DFT results

Formula, Space group, Method, Result
hexagonal Mn₃Ir, #194, r2SCAN, reflectance at a wavelength of 450 nm 54 %; reflectance at a wavelength of 550 nm 55 %; reflectance at a wavelength of 633 nm 55 %; reflectance at a wavelength of 650 nm 55 %
Fe3Ni3P2, C2, r2SCAN, NN Ni–P separation 2.19 Å; NN Fe–P separation 2.27 Å
TlAg2GaS4, I-4, r2SCAN, volume 23.6 Å^3/atom
orthorhombic Ca₃Pd₄Si₄, #71, r2SCAN, C44 37.4 GPa; C55 45.8 GPa; C66 34.2 GPa
triclinic Na₃BiO(OH)₄·2H₂O, #2, r²SCAN+rVV10, E_above_hull 0.0 meV per atom; cohesion energy 3.68 eV per atom; crystal density 3.66 g/cm3; ΔH_f (incl. SOC) -1.311 eV per atom
orthorhombic Gd₃BiO₄I₄, #38, r²SCAN+rVV10, "m*_DOS,h 2.9 mₑ; effective density of states in the valence band at room temperature 1.3e+20 cm^-3; separation of the two highest valence bands in the VBM spin channel 0.02 eV"
orthorhombic Sc₂Ni₃Zn₄, #69, r2SCAN, σ_abs/V for a small spherical nanoparticle in water at λ = 400–700 nm 17 μm²/μm³; σ_abs/V for a small spherical nanoparticle in water at λ = 700–1350 nm 3.6 μm²/μm³
monoclinic Hf₂TiS₄, #12, r2SCAN, "intraband plasma frequency 2.06 eV; r.m.s. Fermi speed 2.98 ×10⁵ m/s; interconnect figure of merit ρλ 40.2 ×10⁻¹⁶ Ω m²; ħω_p,min 1.64 eV; ω_p,max 2.57 eV; resistivity scaling figure of merit ρλ for the best axis 28.3 ×10⁻¹⁶ Ω m²"
orthorhombic Ti₄RhN₂, #63, r2SCAN, Ti 3d partial density of states at the Fermi level per eV per Ti atom 0.57; Rh 4d partial density of states at the Fermi level per eV per Rh atom 0.33; N 2p partial density of states at the Fermi level per eV per N atom 0.052
monoclinic Na₂MnTi₂Se₆, #12, r2SCAN, E_above_hull 1 meV per atom; cohesion energy 3.98 eV per atom; crystal density 4.39 g/cm3
tetragonal CaAgRuF₆, #102, r2SCAN, crystal density 4.44 g/cm3
orthorhombic Pd₈Ga₂Sn, #71, r2SCAN, interband imaginary permittivity ε″ at 0.5 eV 46; interband imaginary permittivity ε″ at 0.75 eV 34; interband imaginary permittivity ε″ at 1 eV 33; interband imaginary permittivity ε″ at 1.25 eV 32; interband imaginary permittivity ε″ at 1.5 eV 25; interband imaginary permittivity ε″ at 2 eV 21
orthorhombic SrB₄Se₇, #31, r2SCAN, average net Bader charge per Sr atom 1.58 e; average net Bader charge per B atom 0.80 e; average net Bader charge per Se atom -0.68 e
monoclinic Cs₃SiTe₃, #12, r²SCAN+rVV10, formation energy -1.02 eV per atom
orthorhombic KAl(CO₃)(OH)₂, #63, r²SCAN+SOC, spin splitting of the valence band 0.00 meV; k-linear spin-splitting coefficient of the valence band 0.00 eV Å; spin splitting Δ_CB 0.00 meV; conduction-band spin-splitting constant α 0.00 eV Å
orthorhombic CaMgInSn, #47, r2SCAN, electric field gradient V_zz at Ca 0.41 ×10²¹ V/m²; EFG asymmetry parameter η at the Ca site 0.78; absolute value of eQV_zz/h at the calcium nucleus 0.401 MHz; position of the highest-frequency peak in the calcium NQR spectrum 0.080 MHz; electric field gradient V_zz at Mg -0.21 ×10²¹ V/m²; EFG asymmetry parameter η at the Mg site 0.30
monoclinic Ba₂AcUO₆, #14, HSE06, theoretical electronic band gap 3.89 eV
RhIr2Pt2, C2/m, r2SCAN, electric field gradient V_zz at Rh 2.84 ×10²¹ V/m²; EFG asymmetry parameter η at the Rh site 0.56
orthorhombic Fe₂Pd₃Pt₃, #47, r2SCAN, "intraband plasma frequency 5.49 eV; r.m.s. Fermi speed 5.25 ×10⁵ m/s; interconnect figure of merit ρλ 10.9 ×10⁻¹⁶ Ω m²; ħω_p,min 5.29 eV; ω_p,max 5.61 eV; resistivity scaling figure of merit ρλ for the best axis 10.5 ×10⁻¹⁶ Ω m²"
Co3InSn5, P6/mmm, r2SCAN, mean Bader atomic volume of cobalt 13.1 Å^3; mean Bader atomic volume of indium 26.6 Å^3; mean Bader atomic volume of tin 23.8 Å^3
cubic ZrPtCuZn, #216, r2SCAN, mean Bader atomic volume of zirconium 12.8 Å^3; mean Bader atomic volume of platinum 22.7 Å^3; mean Bader atomic volume of copper 14.5 Å^3; mean Bader atomic volume of zinc 13.0 Å^3
hexagonal TbRh₃B₂, #191, r2SCAN, "per-atom electron population of the occupied Tb(5d) states 2.0; terbium 5d band centre (filled states only, Fermi level at zero) -2.98 eV; per-atom electron population of the occupied Rh(4d) states 8.2; rhodium 4d band centre (filled states only, Fermi level at zero) -3.32 eV; per-atom electron population of the occupied B(2p) states 2.4; boron 2p band centre (filled states only, Fermi level at zero) -4.33 eV"
monoclinic BaCaCoO₄, #11, r²SCAN+U, largest sphere-integrated spin magnetic moment 2.92 μB
orthorhombic Sc₄In₃Sn, #51, r2SCAN, "per-atom electron population of the occupied Sc(3d) states 1.9; scandium 3d band centre (filled states only, Fermi level at zero) -1.50 eV; per-atom electron population of the occupied In(5s) states 1.2; indium 5s band centre (filled states only, Fermi level at zero) -6.00 eV; per-atom electron population of the occupied In(5p) states 2.4; indium 5p band centre (filled states only, Fermi level at zero) -2.72 eV"